Calculated properties

Task: estimate the r²SCAN result for Ga13GeK4P5Sb4 (space group I-4) (spin polarisation off).
Answer: enthalpy of formation -0.4 eV/atom

When As4S4 (P21/c) is measured, the formation enthalpy is -31.8 kJ/mol for AsS, or -0.165 eV/atom (α, realgar, 298.15 K).
Q: What does r²SCAN+rVV10 give for realgar (As4S4)?
A: The enthalpy of formation is -0.1 eV/atom.

Q: What does HSE give for O13Ti5W (space group P2_1/c)?
A: The enthalpy of formation is -2.9 eV/atom.

Task: estimate the r²SCAN+rVV10 result for Bi2SbAs (space group Fd-3m).
Answer: enthalpy of formation 0.0 eV/atom

Q: What does r²SCAN give for Mg5SeS4 (space group I4/mmm)?
A: The enthalpy of formation is -1.6 eV/atom.

Q: What does GGA-PBEsol give for AgCaLiPdSb2 (space group R3m)?
A: The enthalpy of formation is -0.5 eV/atom.

Task: estimate the r²SCAN+U result for LaSmGd2Cu2TiO10 (space group P21).
Answer: enthalpy of formation -3.0 eV/atom

Q: What does r²SCAN+rVV10 give for Hg3As4O8 (space group P2/c)?
A: The enthalpy of formation is -0.9 eV/atom.